Calculated properties

## adsorbed CH3C(CH2)N on Ni(111)
rev-vdW-DF2 results
remark: this method missed its lab check
formation energy w.r.t. CH4(g) + NH3(g) + H2(g): 2.41 eV

## transition state (TS) of the reaction Si(OCH3)3(CH2CH2CH3)(g) + SiH(OSiH3)3(g) → Si(OCH3)2(CH2CH2CH3)(Si(OSiH3)3)(g) + CH3OH(g), singlet path; second reactant: a molecular model of a hydride; surface modeled: silica
ωB97X-D3(BJ) results
r_H–O (forming bond): 1.08 Å
forming-bond H-O Mayer BO: 0.61

## the Al adatom on Al/Zr-terminated CrB-type ZrAl(111), ideal cut, lowest-energy termination
RPBE results
remark: not checked against measurements; uses lower magnetic states in which it wasn't relaxed
effective formation energy at 300 °C relative to the stoichiometric bulk crystal: 0.55 eV

## gaseous SiHBr, name: bromosilylene
binary-encounter-Bethe (BEB) theory on Hartree-Fock orbitals with an ωB97M-V threshold results
remark: not checked against measurements
electron-impact ionisation rate coefficient for Maxwellian electrons at kT = 2 eV: 3.8e-16 m³/s
electron-impact ionisation rate coefficient for Maxwellian electrons at kT = 3 eV: 2.8e-15 m³/s
electron-impact ionisation rate coefficient for Maxwellian electrons at kT = 5 eV: 1.6e-14 m³/s
electron-impact ionisation rate coefficient for Maxwellian electrons at kT = 10 eV: 7.1e-14 m³/s